crystal; space group; case; functional; computed E_gap [eV]
MgSn5O6; Cm; +2.4% uniaxial strain along [010], other dimensions held; DFT (r2SCAN); 1.26
Y₂CdZrO₆; P2₁/c; -1.5% axial strain in the [100] direction; HSE06@PBE; 3.55
Ba4PdO6; R-3c; +2.4% biaxial strain in the (10-10) plane; HSE06@PBE; 2.88
Mg5Cu2O7; C2/m; -; DFT-PBEsol; 0.00